Crystal  Symmetry  Case  Method  Remark  Formation energy [eV]
MoWS2Te2  P-6m2  neutral S-on-Te antisite, 24-atom cell, from the pure elements  PET-OMat-S (machine-learned potential)  doubtful: it includes the strain energy of another functional's geometry  -1.3
MnPd14Ag  P4/mmm  neutral Pd vacancy (site 3 of 5), 32-atom cell, from the pure elements  r2SCAN+rVV10  doubtful: it includes the strain energy of another functional's geometry  1.7
monoclinic Sn2GaZr5  C2/c  neutral vacancy on the Zr sublattice (15-fold site), 32-atom cell, from the pure elements  HSE06 hybrid DFT  doubtful: it includes the strain energy of another functional's geometry  2.9
Sc3N2  P-3m1  neutral H interstitial, 35-atom cell, Sc-rich  optB88-vdW  doubtful: it includes the strain energy of another functional's geometry  -0.8
tetragonal ZnZr2ScN  P4/mmm  neutral vacancy on the Zr sublattice, 30-atom cell, from the pure elements  r2SCAN meta-GGA  -  2.1
rhombohedral PdCo3Ti4  R-3m  neutral Co-on-Pd antisite, 32-atom cell, from the pure elements  DFT-LDA  doubtful: it includes the strain energy of another functional's geometry  0.4
triclinic In7As6Sb  P1  neutral vacancy on the In sublattice (site 1 of 7), 28-atom cell, from the pure elements  r2SCAN+D3(BJ)-ATM  doubtful: it includes the strain energy of another functional's geometry  3.6
tetragonal In2CoSc3  P4/mmm  neutral vacancy on the Sc sublattice (12-fold site), 24-atom cell, from the pure elements  r2SCAN meta-GGA  doubtful  1.6
Ni2ZnAl2  P-3m1  neutral Ni vacancy, 30-atom cell, from the pure elements  r2SCAN meta-GGA  -  1.6
rhombohedral ordered MgIn1.5Ga0.5O4  R-3m  neutral vacancy on the Ga sublattice, 56-atom cell, from the pure elements  PET-OMat-S (machine-learned potential)  -  8.0
monoclinic Al2GaAu3  P21/m  neutral vacancy on the Au sublattice (next to 3 Al, 3 Au and 3 Ga), 24-atom cell, from the pure elements  r2SCAN+D3(BJ)-ATM  -  1.1
trigonal InSb4Te7  P-3m1  neutral B interstitial, 36-atom cell, from the pure elements  DFT-LDA  doubtful: it includes the strain energy of another functional's geometry  1.9
In3AlN4  Pmn21  neutral In-on-Al antisite, 32-atom cell, from the pure elements  r2SCAN meta-GGA  -  2.6
Hf3ZrS6Se2  P3m1  neutral Hf vacancy (site 2 of 3), 48-atom cell, from the pure elements  rev-vdW-DF2  doubtful: it includes the strain energy of another functional's geometry  7.3
PtCu  I41/amd  neutral Cu vacancy, 32-atom cell, Pt-rich  MACE-MPA-0 (machine-learned potential)  -  1.1
WPtAl  I-4m2  neutral W vacancy (next to 6 Al, 4 Pt and 2 W), 24-atom cell, from the pure elements  MACE-MPA-0 (machine-learned potential)  -  0.8